First-principles data

Ti-In compound Ti2In [P63/mmc] by PBEsol -> ΔH_f -0.16 eV/atom